First-principles data

compound  symmetry  system  functional  remark  surface energy σ [J m-2]
Al2Ca3Ge2  Immm, orthorhombic  (001) surface plane  DFT-r2SCAN  -  0.54
SnCuPt6  Fm-3m, cubic  (110) surface plane  DFT-r2SCAN  -  1.71
CdMg3Se4  Pmn21, orthorhombic  (010) surface plane  DFT-r2SCAN  -  0.43
HgCu2GeS4  Pc, monoclinic  (011) surface plane  DFT-r2SCAN  may be polar  0.28
Al4RhLa2Si2  I4/mmm, tetragonal  (001) surface plane  DFT-r2SCAN  -  0.62
Ge2ON2  Cmc21, orthorhombic  (010) surface plane  DFT-r2SCAN  may be polar  1.70
Co5Y2B4  Fmmm, orthorhombic  (011) surface plane  DFT-r2SCAN  -  2.34
CsAsSe3  P21  (011) surface  r2SCAN+rVV10  may be polar  0.30